First-principles data

hydroxylated α-cristobalite SiO2(101) (single silanols, 4.9 OH/nm²), reaction O-H* + Pd(acac)2 → O-Pd(acac)* + Hacac (first ligand exchange), 1.63 nm² supercell
functional: transition-state theory on HSE06-D3(BJ)//r2SCAN+rVV10 with a ωB97M-V cluster correction
remark: r2SCAN+rVV10 missed its lab check on barriers; the products lie above the transition state
log10 of the rate constant of crossing the barrier in s⁻¹ (from the adsorbed state, 100 °C): -1.7
log10 of the rate constant of crossing the barrier in s⁻¹ (from the adsorbed state, 200 °C): 1.3
log10 of the rate constant of crossing the barrier in s⁻¹ (from the adsorbed state, 300 °C): 3.3
log10 of the rate constant of crossing the barrier in s⁻¹ (from the adsorbed state, 400 °C): 4.6